[r2SCAN meta-GGA] Ti6N in P-31m, (11-21) surface: surface energy = 2.32 J/m2
[r2SCAN meta-GGA] (10-10) BaPd5 surface in P6/mmm, no. 191: surface energy = 1.27 J/m2
[r2SCAN meta-GGA] (011) WMn3B4 surface in Pm, no. 6: surface energy = 2.87 J/m2
[r2SCAN+rVV10] (001) BaAu2As4 surface in Fddd, no. 70 (remark: may be polar): surface energy = 0.80 J/m2